Simulation summary

AgFe2SbTe4 (Aem2)
functional: PBEsol+DMFT
largest persistent d-electron local moment in the paramagnet: 2.577 μ_B
max. d-shell μ_inst: 2.743 μ_B

C4OS5 (Pc), at 2 GPa
functional: rVV10
harmonic average of the effective mass of holes over crystal directions: 1.675 m_0

VRe (Pm-3m)
functional: PET-OMat-S (machine-learned potential)
E_f: -0.36 eV per atom

C8H12N4 (P-1), uniaxial strain ε = -2.4% along [001]
functional: HSE06+D3
theoretical VBM–CBM gap: 4.79 eV

MnIr4Ge6 (I-42m)
functional: SevenNet-l3i5 (machine-learned potential)
remark: not the ground state
atomic volume: 17.9 Å³/atom

ScIn2AlN4 (I4/mmm)
functional: r2SCAN
remark: doubtful
harmonic average of the effective mass of holes over crystal directions: 0.575 m_0

nevskite (BiSe), uniaxial strain ε = +1.5% along [1-100]
functional: r²SCAN+D3(BJ)
cell length a: 4.255 Å
c-axis lattice parameter: 23.25 Å
density: 7.950 g cm⁻³
average nearest-neighbour interatomic distance: 2.922 Å
d_min(Se–first shell): 2.856 Å
largest Se–ligand distance in the first coordination shell: 3.100 Å
measured: unstrained BiSe (P-3m1): a = 5.99 Å (298 K), density 7.98 g/cm³

ZrSeTe (P63mc)
functional: r²SCAN+D3(BJ)
cell length a: 3.892 Å
c-axis lattice parameter: 13.20 Å
density: 5.711 g cm⁻³
average nearest-neighbour interatomic distance: 2.760 Å

ScAg5 (C2/m)
functional: HSEsol
atomic volume: 17.5 Å³/atom

ordered Sc0.625Ga0.375N (Cmm2)
functional: HSE06
theoretical VBM–CBM gap: 2.18 eV

NbWMoS6 (P3m1), uniaxial [11-20] strain of +3%, laterally clamped
functional: r²SCAN+D3(BJ)
near-Fermi-level density of states (DOS, window half-width ≈ 0.2 eV): 0.301 states/eV per atom
E_strain: 10.73 meV/atom
uniaxial stress (+ tensile, − compressive): 6.049 GPa

Au2Co2TeO6 (C2/m)
functional: PBEsol
near-Fermi-level density of states (DOS, window half-width ≈ 0.4 eV): 0.600 states/eV per atom
electron spin polarization in an energy window around EF: -56.45 %
maximum atom-resolved spin moment: 2.503 μ_B